Computed values

[DD-PBE0 on HSE06 geometries] zincblende GaP [F-43m], Tc-for-Ga substitution, charge -1, spin 1/2, about C3v symmetry, nucleus: P with 1 Tc at 2.29 Å and 3 Ga at 2.34 to 2.37 Å, 2.29 Å from the atom with the most spin, mean of 3 alike (remark: the isotropic part lacks core polarization): ³¹P isotropic hyperfine interaction a_iso = -31.4 MHz, ³¹P anisotropic hyperfine coupling constant b (A∥ = a + 2b) = 0.47 MHz